Simulation summary

the first intermediate in the aqueous cleavage of the Si-N bond of Si(NH2)3-NHSi(OH)3 (a cluster model of silicon nitride) by acid hydrolysis with H3O⁺, 3 further explicit waters, etchant at 1 mol/L, associative path; at this point: adduct / B3LYP-D4/C-PCM / Si–N distance to the leaving group: 1.738 angstrom / d(Si–O) of the new bond: 1.954 angstrom / new bond–leaving group bond angle: 87 °
subsurface interstitial F under the Ir(111) surface, the most weakly bound atom of an adsorbed layer of 10.3 F atoms/nm² (6 per cell), with the others left on the surface, most stable site 2.15 to 4.3 Å deep / rev-vdW-DF2 / lowest of the three F normal-mode frequencies in a rigid host: 400 cm^-1 / middle of the three vibrational frequencies of F (host atoms fixed): 409 cm^-1 / highest of the three vibrational frequencies of F (host atoms fixed): 513 cm^-1
freestanding HfO2 membrane with (112) faces and 8 cation layers, derived from the tetragonal P42/nmc polymorph, both surfaces with 2 × (2 F in place of one O) per 36 Å² cell each, indexed to a 3.6 Å × 3.6 Å × 5.2 Å cell / one-shot HSE06 on r2SCAN+rVV10 orbitals and geometries (remark: not checked against measurements; it may have no barrier to the lower form; only metastable) / surface energy per unit area (mean of both faces, relative to the crystal and free HF and H2O at 0 K): -0.69 J/m2 / energy measured from bulk monoclinic (P21/c) and reservoirs of free HF and H2O at 0 K: -39.5 meV per cation / ΔE per O → 2 F exchange vs. the bare slab (HF in, H2O out, negative if favorable): -2.701 eV / shift in bulk-based ionization potential from the bare-slab value (averaged over both surfaces): 3.29 eV
Σ7 (21-30)[0001] symmetric tilt grain boundary in hcp Hf / r2SCAN meta-GGA (remark: this method missed its lab check) / grain-boundary energy γGB: 0.731 J/m2 / V_exc per unit area: 0.06 angstrom
Sc-doped wurtzite AlN with Sc on 33.3% of cation sites, biaxially strained (-2%) (0001) film, single Al32Sc16N48 SQS, coherent polarization reversal through the layered hexagonal phase / DFT (PBEsol) (remark: the same calculation in r2SCAN+rVV10 missed its lab check; real films switch at far lower fields) / forward intrinsic coercive field (maximum-slope estimate from the switching path): 28.1 MV/cm / intrinsic coercive field from the maximum slope of the switching path, backward: 28.2 MV/cm
Cu2O(100) with 5.6 bridging OH per nm² (a model of copper's native oxide), bis(acetylacetonato)dicarbonylruthenium adsorbed, 1.43 nm² cell / transition-state theory on optB88-vdW//r2SCAN+rVV10 (remark: not checked against measurements) / molecular desorption activation energy from the local Arrhenius slope at 250 °C: 1.05 eV / log10 of the rate coefficient for molecular desorption in s⁻¹ at 150 °C: 6.6 / log10 of the rate coefficient for molecular desorption in s⁻¹ at 250 °C: 9.1 / log10 of the rate coefficient for molecular desorption in s⁻¹ at 350 °C: 10.7 / log10 of the rate coefficient for molecular desorption in s⁻¹ at 450 °C: 11.8
Mn-decorated Mo(110)–bcc Ta(110) coincidence interface, substituting on the most open Mo site, one solute atom per 0.63 nm², matched at 9:8 surface cells, rotated by 19.5°, Ta strained by 1.1% and 1.1% / r2SCAN meta-GGA (remark: not checked against measurements; an idealized interface, with no sites tried inside the Ta; an atom of the conductor has entered the other material) / solute binding energy relative to a substitutional site in bulk Mo, negative if bound: -0.21 eV
HfZrO4 (Pc), La_Zr, polar orthorhombic phase, Hf and Zr in alternate (001) planes, charge 0, spin 1/2, about C1 symmetry, nucleus: La with 8 O at 2.30 to 2.94 Å, part of the defect, 2.32 Å from the atom with the most spin / PBEsol on HSE06 geometries (remark: a lower, rearranged state exists) / spin density integrated over the atom's Voronoi cell: 0.035 electrons